Simulation summary

WOBr2I2 (P1); r2SCAN-L (remark: doubtful: it includes the strain energy of another functional's geometry); energy relative to the C2/m ordering 3.838 meV per atom
PbMgSe2 (Cm); GAM (remark: doubtful: it includes the strain energy of another functional's geometry); energy relative to the C2/m ordering -11.34 meV per atom
V2MoSe6 (P1), P1 order; HSE06+D3(BJ) (remark: doubtful: it includes the strain energy of another functional's geometry); energy relative to the C2/m ordering 9.268 meV per atom
RuTeCl (P1); PET-MAD-S 1.6 (machine-learned potential) (remark: doubtful: it includes the strain energy of another functional's geometry); energy relative to the C2/m ordering -18.44 meV per atom
Sb4As2SeS2 (P1), P1 order; MS-B86bl (remark: doubtful: it includes the strain energy of another functional's geometry); energy relative to the C2/m ordering -1.039 meV per atom
Li2TaO3 (C2/m), Imm2 order; HSE06 (remark: doubtful: it includes the strain energy of another functional's geometry); energy relative to the C2/m ordering 14.14 meV per atom
ZrICl (P1), P1 order; r2SCAN+D3(BJ)+SOC (remark: doubtful: it includes the strain energy of another functional's geometry); energy relative to the C2/m ordering 36.01 meV per atom
In2BiSe (Imma); r²SCAN (remark: doubtful); energy relative to the C2/m ordering 26.34 meV per atom
Co9AgCu2 (P-1), P-1 order with 50% unlike pairs; EAM (force field); energy relative to the C2/m ordering 2.134 meV per atom
HfTa2AlC4 (P1), P1 order with 50% unlike pairs; PET-MAD-S 1.6 (machine-learned potential); energy relative to the C2/m ordering -10.84 meV per atom
Sc2IrNi2Pt (C2/c); BEEF-vdW (remark: doubtful: it includes the strain energy of another functional's geometry); energy relative to the C2/m ordering 11.73 meV per atom
Cs2NaLi2Br5 (P1), Cm order; HSE06 (remark: doubtful: it includes the strain energy of another functional's geometry); energy relative to the C2/m ordering 46.45 meV per atom
VMoB3 (Cmcm); HSE12s (remark: doubtful: it includes the strain energy of another functional's geometry); energy relative to the C2/m ordering 38.03 meV per atom
Ba4Cu2Au (P-1), P-1 order; r2SCAN+D4 (remark: doubtful: it includes the strain energy of another functional's geometry); energy relative to the C2/m ordering -15.43 meV per atom
Y2SnTe4 (P1), P1 order; PBE0 (remark: doubtful: it includes the strain energy of another functional's geometry); energy relative to the C2/m ordering 1.357 meV per atom
PbSnTe2 (C2/m); WC (remark: doubtful: it includes the strain energy of another functional's geometry); energy relative to the C2/m ordering 0.384 meV per atom
ordered Hf0.5Ti0.5Se2 (Cm); PET-OMat-S (machine-learned potential) (remark: doubtful: it includes the strain energy of another functional's geometry); energy relative to the C2/m ordering 0.793 meV per atom
Ba2Cu2Cd2Te5 (P1), P1 order with 59% unlike pairs; r²SCAN (remark: doubtful: it includes the strain energy of another functional's geometry); energy relative to the C2/m ordering 22.36 meV per atom
TaNb2MoC4 (P1), P1 order; PET-MAD-S 1.6 (machine-learned potential) (remark: doubtful: the cells may differ in a second way, such as a distortion that only some of them made, so their differences needn't come from the stated change); energy relative to the C2/m ordering -12.04 meV per atom
Sc2InGa2N5 (P1); GAM (remark: doubtful: it includes the strain energy of another functional's geometry); energy relative to the C2/m ordering 1.217 meV per atom
WSeTe (P1); r2SCAN+D3(BJ) (remark: doubtful: two programs disagree under rev-vdW-DF2); energy relative to the C2/m ordering 46.08 meV per atom
SrCa2In2As4 (P1), Cm order; r²SCAN (remark: doubtful: it includes the strain energy of another functional's geometry); energy relative to the C2/m ordering -2.991 meV per atom
V10NbW (C2/m), Immm order; PET-MAD-S 1.6 (machine-learned potential); energy relative to the C2/m ordering -1.313 meV per atom
WSn2S4Se2 (P1), P1 order; r2SCAN+rVV10; energy relative to the C2/m ordering -74.96 meV per atom
HfZr2CrC4 (P1), P1 order; HSE03 (remark: doubtful: it includes the strain energy of another functional's geometry); energy relative to the C2/m ordering 28.33 meV per atom
Hf2ZrSnS8 (P1), Cm order; SevenNet-l3i5+D3(BJ) (machine-learned potential); energy relative to the C2/m ordering 0.802 meV per atom
ordered Sn0.5Ge0.5Se (C2); SCAN+rVV10; energy relative to the C2/m ordering -8.153 meV per atom
MgY2Zn2Cd2 (P-1), P-1 order with 29% unlike pairs; HSE06 (remark: doubtful: it includes the strain energy of another functional's geometry); energy relative to the C2/m ordering 18.06 meV per atom
Ba2OHI (P1); r²SCAN; energy relative to the C2/m ordering 41.92 meV per atom
WAlO4 (P21/c); vdW-DF2 (remark: doubtful: it includes the strain energy of another functional's geometry); energy relative to the C2/m ordering 114.5 meV per atom
ordered PbS0.5Te0.5 (C2/m); PBEsol; energy relative to the C2/m ordering -14.66 meV per atom
IrSnTe4 (P2/m), P2/m order with 67% unlike pairs; PET-MAD-S 1.6 (machine-learned potential); energy relative to the C2/m ordering -6.739 meV per atom